DFT results

1. Y₂Mn₄SnSi₃ (Amm2): MS-B86bl average DOS within approximately ±0.2 eV of the Fermi level 0.482 states/eV per atom, near-E_F spin polarization -26.85 %, largest on-site spin moment 2.330 μ_B
2. HfNbSi (Ima2), same cell size and shape as HfWSi: AM05 average DOS within approximately ±0.2 eV of the Fermi level 0.558 states/eV per atom
3. MnGa (Pm3̄m): r2SCAN average DOS within approximately ±0.2 eV of the Fermi level 0.538 states/eV per atom, mean magnitude of the group velocity on the Fermi surface 4.979 10⁵ m/s, near-E_F spin polarization -55.94 %, largest on-site spin moment 3.587 μ_B
4. VCuAl₂ (P4/mmm), same cell size and shape as VPtAl₂: r²SCAN+SOC average DOS within approximately ±0.2 eV of the Fermi level 0.385 states/eV per atom, mean magnitude of the group velocity on the Fermi surface 3.983 10⁵ m/s
5. Ti₂InN (R3m): PBEsol average DOS within approximately ±0.2 eV of the Fermi level 0.569 states/eV per atom, mean magnitude of the group velocity on the Fermi surface 2.647 10⁵ m/s
6. Ca₂DyS₃ (P3̄m1): HSE06 average DOS within approximately ±0.2 eV of the Fermi level 0.599 states/eV per atom, near-E_F spin polarization -86.52 %, largest on-site spin moment 4.146 μ_B
7. YRhAuAg (Pmmm): HSE06 average DOS within approximately ±0.2 eV of the Fermi level 0.088 states/eV per atom
8. LaB₂C₂ (I4/mcm): LAK average DOS within approximately ±0.2 eV of the Fermi level 0.156 states/eV per atom
9. RbLiZnF₆ (P312): LDA average DOS within approximately ±0.2 eV of the Fermi level 1.237 states/eV per atom
10. MgZrAg (P6₃/mmc): PBEsol average DOS within approximately ±0.2 eV of the Fermi level 0.558 states/eV per atom, polycrystalline shear modulus in the Voigt-Reuss-Hill approximation 42.22 GPa, Hill-averaged Young's modulus 109.0 GPa, elastic stiffness constant C11 160.1 GPa, elastic stiffness constant C12 58.50 GPa, elastic stiffness constant C13 39.32 GPa
11. Mo2W5 (R-3m): r2SCAN average DOS within approximately ±0.2 eV of the Fermi level 0.445 states/eV per atom
12. Ti₃Cu₂ (I4/mmm), external pressure of 2 GPa: optPBE-vdW average DOS within approximately ±0.2 eV of the Fermi level 1.087 states/eV per atom
13. AgNi₂Ga (P4/mmm): HSE06 average DOS within approximately ±0.2 eV of the Fermi level 0.205 states/eV per atom
14. TaNiAl (Imma): HSEsol average DOS within approximately ±0.2 eV of the Fermi level 0.585 states/eV per atom
15. rock salt titanium(IV) carbide, +2% strain along [111], no Poisson relaxation: HSE06 average DOS within approximately ±0.2 eV of the Fermi level 0.101 states/eV per atom, E_strain 6.579 meV per atom, longitudinal stress in uniaxial tension (+) or compression (−) 10.69 GPa
16. Ba₂IrZnN (P4/mmm), uniaxial [110] strain of -2%: PBEsol average DOS within approximately ±0.2 eV of the Fermi level 0.443 states/eV per atom, E_strain 0.873 meV per atom, longitudinal stress in uniaxial tension (+) or compression (−) -0.564 GPa